Simulation summary

D022 TaPd3 (space group I4/mmm), Nb substituting for Ta, 1 in 9 | DFT (PBEsol) | substitution energy 0.2 eV
NbCrS₅ (space group #11), two-dimensional (2D) nanosheet, 1 monolayer | r²SCAN+rVV10 | net magnetic moment 0.4 μB per atom
Mg2Sc3Ag (space group P4/mmm) | MACE-MPA-0 (machine-learned potential) | formation energy -0.1 eV per atom
Y₈C₂Se₃S (space group #12) | DFT (r2SCAN) | volume 24 Å³ per atom
lithium indium selenide (LiInSe₂) (space group #166), (10-10)-oriented surface, film 6.7 angstroms in thickness | DFT (PBEsol) | ionization potential 5.7 eV
Ba₂PbB₆O₁₂ (space group #148), neutral Va_O defect (next to 1 B), relative to the pure elements, supercell of 42 atoms | hybrid DFT (HSE06) | formation energy 6.0 eV
BZO (BaZrO₃) (space group #140), Br_O defect (6-fold site), 1/24 substitution | BLYP (remark: doubtful: it includes the strain energy of another functional's geometry) | substitution energy 5.9 eV
Co₅Pt₃Ni₆ (space group #156) | DFT (PBEsol) | density of states within about 0.4 eV of the Fermi level 1.238 states/eV per atom | spin polarisation near the Fermi level -64.12 % | shear modulus (Hill average) 100.5 GPa | Young's modulus (Hill average) 264.7 GPa | elastic constant C11 414.7 GPa | elastic constant C12 175.8 GPa
PtPdNi2 (space group R3m), (11-20) surface, 4.0 Å film | PBEsol+DMFT | largest lasting moment of a d shell in the paramagnet 0.890 μB | largest instantaneous moment of a d shell 1.053 μB
indium titanate (In₂TiO₅) (space group #63), neutral Oᵢ defect, 48-atom supercell | HSEsol | calculated widest gap near the Fermi level 4.157 eV | calculated gap between filled and empty levels 4.157 eV
Cu₂ZnGeTe₃Se (space group #8) | DFT (r2SCAN) | mean distance from Te to its 4 nearest neighbours 2.601 Å | mean distance from Se to its 4 nearest neighbours 2.444 Å
BaCu₂Al₃ (space group #191), Pd_Cu defect, 1/12 substitution | AM05 | density of states within about 0.4 eV of the Fermi level 0.385 states/eV per atom
TaIr (space group #51), Mn_Ta defect (site 2 of 2), 1/12 substitution | hybrid DFT (HSE06) | substitution energy 0.6 eV
Sc₅CN₄ (space group #87), neutral Va_N defect, 30-atom supercell | DFT (PBEsol) (remark: doubtful: the average over energy may be far from the value at the Fermi level itself, and can even change the other way) | density of states within about 0.4 eV of the Fermi level 0.184 states/eV per atom
InSbTe2 (space group R3m), (11-20) surface, 10.7 Å film | DFT (r2SCAN) | electron affinity 3.9 eV
Cs3RbRhO4 (space group Cm) | DFT (r2SCAN) | largest spin moment on one atom 1.625 μB | median energy of the optical transitions 6.052 eV | energy of mixing from Cs4RhO4 and Rb4RhO4 in the C2/m structure 1.649 meV/atom
Pt3S2Te4, sheet | SCAN | electron affinity 4.3 eV
Zr₂WVC₄ (space group #160) | hybrid DFT (HSE06) (remark: doubtful: it includes the strain energy of another functional's geometry) | formation energy -0.5 eV per atom
Ga₇P₄As₃ (space group #44), Al_Ga defect (next to 3 As and 1 P), 1/14 substitution | hybrid DFT (HSE06) | calculated widest gap near the Fermi level 1.992 eV | calculated gap between filled and empty levels 1.992 eV
Zn₃SSe₂ (space group #9) | hybrid DFT (HSE06) | shortest distance between two atoms 2.357 Å
Ca₂LaAlN (space group #123), neutral Ca_La defect, relative to the pure elements, supercell of 30 atoms | r²SCAN+SOC | formation energy 0.6 eV
Fe3CoPtNi3 (space group Fmmm), Cu substituting for Ni (site 1 of 3), 16.7% Cu | DFT (LDA) | density of states within about 0.4 eV of the Fermi level 1.085 states/eV per atom | spin polarisation near the Fermi level -27.85 % | largest spin moment on one atom 2.587 μB
Mg4Zn4S5Te3 (space group P3m1), Bi substituting for Te (site 3 of 3), 1 in 9 | r²SCAN+D4 (remark: doubtful: the moment doesn't fit the electron count, so bands are partly filled on this k-mesh) | net spin moment of the cell 0.750 μB | largest spin moment on one atom 0.180 μB
SrCaPtAl (space group #160), (11-20)-oriented surface, film 6.5 angstroms in thickness | MACE-MPA-0 (machine-learned potential) | surface energy 0.6 J/m²